First-principles data

When V2KCsN4 (F-43m, no. 216) is calculated with DFT (PBEsol), the mean atomic volume is 17.5 Å³/atom.